First-principles data

| formula | symmetry | case | method | remark | result |
|---|---|---|---|---|---|
| Zr2Ti2NbN5 | Immm, orthorhombic | -1.5% biaxial strain in the (100) plane | MACE-MPA-0 (machine-learned potential) | - | ΔE vs. the undeformed cell 6.859 meV per atom; mean biaxial stress (tension positive) -6.749 GPa |
| lanthanum niobate | Cmmm, orthorhombic | on the lattice of YNbO4 | DFT (PBEsol) | - | harmonic mean of the directional hole effective masses 1.183 mₑ |
| Ge7C | P3m1, trigonal | +3% shear strain between [0001] and [1-100] | DFT (PBEsol) | doubtful | electronic density of states near the Fermi level (within about 0.4 eV) 0.126 states/eV per atom |
| Pb2In | I4/mmm, tetragonal | - | PET-MAD-S 1.6 (machine-learned potential) | - | frequency of the lowest Γ-point optical mode (negative values denote imaginary frequencies) 60.18 1/cm |